First-principles data

crystal	functional	work of separation [J/m²]	shortest distance across [Å]	interface dipole [eV]
F-43m GaP(110) on Pnma SnS(100), fit 2	r²SCAN+rVV10	0.310	3.05	0.235